Crystal; System; Functional; Remark; Result
H-terminated Si(110) (one H per top Si atom) with 1.6 HF per nm² adsorbed; reaction HF(g) → HF(surface, split or whole), simulation cell with a 1.25 nm² cross-section parallel to the surface; rev-vdW-DF2//r²SCAN+rVV10; "r2SCAN+rVV10 missed its lab check on metals; a rebuilt layer, which a real surface needn't reach"; interval-averaged reaction energy (coverage from 0.8/nm² to the current coverage) -1.29 eV
bare Rh(111) following sulfur adsorption, 4.0 × 10¹⁴ cm⁻² S added; reaction S(g) → S(surface), simulation cell with a 0.75 nm² cross-section parallel to the surface; rev-vdW-DF2//r²SCAN+rVV10; "r2SCAN+rVV10 missed its lab check; r2SCAN+rVV10's magnetism here may be an artefact"; average reaction energy from zero to this coverage -5.55 eV
α-quartz SiO2(10-10) with 7.6 vicinal silanols per nm², after replacing 2.3 OH per nm² by F; reaction OH(surface) + HF(g) → F(surface) + H2O(g), simulation cell with a 1.31 nm² cross-section parallel to the surface; RPBE//r²SCAN+rVV10; not checked against measurements; "average reaction energy from zero to this coverage -0.26 eV; interval-averaged reaction energy (coverage from 0.8/nm² to the current coverage) -0.27 eV"
bare Ag(111) following bromine adsorption, 3.5 × 10¹⁴ cm⁻² Br added; reaction HBr(g) → Br(surface) + 1/2 H2(g), simulation cell with a 0.86 nm² cross-section parallel to the surface; RPBE//r²SCAN+rVV10; r2SCAN+rVV10 missed its lab check; average reaction energy from zero to this coverage -0.69 eV
initially bare rutile SnO2(110), after replacing 2.3 O per nm² by S; reaction O(surface) + H2S(g) → S(surface) + H2O(g), simulation cell with a 1.29 nm² cross-section parallel to the surface; r²SCAN+rVV10; "not checked against measurements; sensitive to the slab's thickness"; "average reaction energy from zero to this coverage -0.63 eV; interval-averaged reaction energy (coverage from 1.6/nm² to the current coverage) -0.55 eV"
(000-1) face of 4H-SiC with one H on each top C atom, after adsorbing 12.2 O atoms per nm²; reaction H2O(g) → O(surface) + H2(g), simulation cell with a 0.98 nm² cross-section parallel to the surface; r²SCAN+rVV10; "this method missed its lab check on metals; a rebuilt layer, which a real surface needn't reach; on the hexagonally stacked one of this polytype's two terraces"; average reaction energy from zero to this coverage -0.77 eV
GaN(10-10) with OH singly capping each uppermost Ga and H singly capping each uppermost N, 2.0 OH per nm² of which are substituted by Br; reaction OH(surface) + 1/2 Br2(g) → Br(surface) + 1/2 O2(g) + 1/2 H2(g), simulation cell with a 0.99 nm² cross-section parallel to the surface; rev-vdW-DF2//r²SCAN+rVV10; not checked against measurements; average reaction energy from zero to this coverage 1.36 eV
initially bare α-Al2O3(1-102), after replacing 1.6 O per nm² by S; reaction O(surface) + H2S(g) → S(surface) + H2O(g), 1.22 nm² cell; r²SCAN+rVV10; not checked against measurements; "average reaction energy from zero to this coverage 0.65 eV; interval-averaged reaction energy (coverage from 0.8/nm² to the current coverage) 0.67 eV"
Ge(111), with one H on each top Ge atom, after adsorbing 14.4 O per nm²; reaction H2O(g) → O(surface) + H2(g), 1.25 nm² cell; HSE06//r²SCAN+rVV10; "r2SCAN+rVV10 missed its lab check on metals; a rebuilt layer, which a real surface needn't reach"; average reaction energy from zero to this coverage 0.21 eV
diamond(111), with one H on each top C atom, after adsorbing 6.8 HF per nm²; reaction HF(g) → HF(surface, split or whole), simulation cell with a 0.88 nm² cross-section parallel to the surface; RPA@PBEsol//r²SCAN+rVV10; "r2SCAN+rVV10 missed its lab check on metals; a rebuilt layer, which a real surface needn't reach"; average reaction energy from zero to this coverage 0.19 eV
initially bare GaAs(110), after adsorbing 5.9 F per nm²; reaction HF(g) → F(surface) + 1/2 H2(g), 1.35 nm² cell; r²SCAN+rVV10; "this method missed its lab check on metals; a rebuilt layer, which a real surface needn't reach"; average reaction energy from zero to this coverage -0.80 eV
initially bare Ir(100), after adsorbing 6.8 N per nm²; reaction 1/2 N2(g) → N(surface), 1.18 nm² cell; RPBE//r²SCAN+rVV10; r2SCAN+rVV10 missed its lab check; "average reaction energy from zero to this coverage 0.19 eV; interval-averaged reaction energy (coverage from 3.4/nm² to the current coverage) 0.29 eV"
hexagonal La2O3(0001) + 11.6 HCl/nm² (adsorbed on the bare surface); reaction HCl(g) → HCl(surface, split or whole), simulation cell with a 1.20 nm² cross-section parallel to the surface; RPBE//r²SCAN+rVV10; "not checked against measurements; a rebuilt layer, which a real surface needn't reach"; "average reaction energy from zero to this coverage -1.43 eV; interval-averaged reaction energy (coverage from 7.5/nm² to the current coverage) -1.04 eV"
initially clean ZrN(100) after O-for-N substitution at 4.8 nm⁻²; reaction N(surface) + 1/2 O2(g) → O(surface) + 1/2 N2(g), simulation cell with a 0.84 nm² cross-section parallel to the surface; rev-vdW-DF2//r²SCAN+rVV10; not checked against measurements; average reaction energy from zero to this coverage -1.85 eV